Computed values

With DFT-PBEsol, we obtain for ordered SnS0.2Se0.8 (R-3m, #166) (under biaxial strain of +0.5% in the (0001) plane) a unit cell dimension a of 4.199 Å, a cell parameter along the c axis of 50.84 Å, a ρ of 6.042 g/cm³, a mean nearest-neighbour (NN) spacing of 2.950 Å, a shortest Sn–neighbor distance in the first coordination shell of 2.893 Å and a largest Sn–ligand distance in the first coordination shell of 2.975 Å. With DFT-PBE, we obtain for Zn3Ga (Immm, #71) (under biaxial strain of -1% in the (001) plane) a unit cell dimension a of 2.584 Å, a b-axis lattice constant of 4.935 Å, a cell parameter along the c axis of 10.28 Å, a ρ of 6.735 g/cm³, a mean nearest-neighbour (NN) spacing of 2.584 Å and a shortest Ga–neighbor distance in the first coordination shell of 2.584 Å. With DFT-PBEsol, we obtain for ordered Mg0.5Zn0.5O (R3m, #160) (under biaxial strain of +1.6% in the (0001) plane) a unit cell dimension a of 3.283 Å, a cell parameter along the c axis of 31.15 Å, a ρ of 4.170 g/cm³, a mean nearest-neighbour (NN) spacing of 1.982 Å, a shortest Zn–neighbor distance in the first coordination shell of 1.979 Å and a largest Zn–ligand distance in the first coordination shell of 1.996 Å. With PBE+U, we obtain for K3Mn6O13 (C2/m, #12) a unit cell dimension a of 14.98 Å, a b-axis lattice constant of 3.957 Å, a cell parameter along the c axis of 9.006 Å and a β (conventional cell) of 97.90 degrees. Calculations on GeSi3O8 (P3) (at 1.5 GPa) with DFT-r2SCAN yield a unit cell dimension a of 4.972 Å, a cell parameter along the c axis of 8.712 Å, a ρ of 2.536 g/cm³ and a mean nearest-neighbour (NN) spacing of 1.615 Å. With DFT-PBEsol, we obtain for Ag6InSn (P4/mmm) (+1% uniaxial strain along [001]) a unit cell dimension a of 4.138 Å, a cell parameter along the c axis of 8.398 Å, a ρ of 10.17 g/cm³, a mean nearest-neighbour (NN) spacing of 2.926 Å, a shortest In–neighbor distance in the first coordination shell of 2.926 Å and a largest In–ligand distance in the first coordination shell of 2.938 Å. With DFT-PBEsol, we obtain for Ga7As6Sb (I-4m2, #119) (under biaxial strain of -1.6% in the (001) plane) a unit cell dimension a of 3.991 Å, a cell parameter along the c axis of 40.53 Å, a ρ of 5.448 g/cm³, a mean nearest-neighbour (NN) spacing of 2.457 Å, a shortest Sb–neighbor distance in the first coordination shell of 2.577 Å and a largest Sb–ligand distance in the first coordination shell of 2.577 Å. With PBE+U, we obtain for EuPd4C4 (P4_2/nmc, #137) a unit cell dimension a of 5.425 Å and a cell parameter along the c axis of 7.904 Å. With DFT-PBE, we obtain for TiPtSi2 (Pmn2_1, #31) a unit cell dimension a of 3.567 Å, a b-axis lattice constant of 5.518 Å, a cell parameter along the c axis of 6.308 Å, a ρ of 7.999 g/cm³, a mean nearest-neighbour (NN) spacing of 2.528 Å and a shortest Si–neighbor distance in the first coordination shell of 2.511 Å. Calculations on ordered W0.5Mo0.5N (P3m1, #156) (under biaxial strain of -1.6% in the (0001) plane) with DFT-PBE yield a unit cell dimension a of 2.812 Å, a cell parameter along the c axis of 11.61 Å, a ρ of 12.85 g/cm³, a mean nearest-neighbour (NN) spacing of 2.152 Å, a shortest N–neighbor distance in the first coordination shell of 2.126 Å and a largest N–ligand distance in the first coordination shell of 2.243 Å. With DFT-PBEsol, we obtain for ilmenite-type MnGeO3 (-1% uniaxial strain parallel to [0001]) a unit cell dimension a of 5.034 Å, a cell parameter along the c axis of 14.23 Å, a ρ of 5.600 g/cm³, a mean nearest-neighbour (NN) spacing of 1.927 Å, a shortest O–neighbor distance in the first coordination shell of 1.890 Å and a largest O–ligand distance in the first coordination shell of 2.071 Å. In the lab, MnGeO3 (ilmenite, R-3) shows a = 5.015 Å (high-pressure phase). In the lab, unstrained MnGeO3 (orthopyroxene, Pbca) shows a density of 4.777 g/cm³ (calculated from lattice constants, X-ray diffraction). With DFT (LDA), we obtain for RhCo3Ni4Al8 (P4/mmm, #123) (+1.2% uniaxial strain parallel to [001]) a unit cell dimension a of 2.817 Å, a cell parameter along the c axis of 23.04 Å, a ρ of 6.634 g/cm³, a mean nearest-neighbour (NN) spacing of 2.448 Å, a shortest Ni–neighbor distance in the first coordination shell of 2.455 Å and a largest Ni–ligand distance in the first coordination shell of 2.829 Å.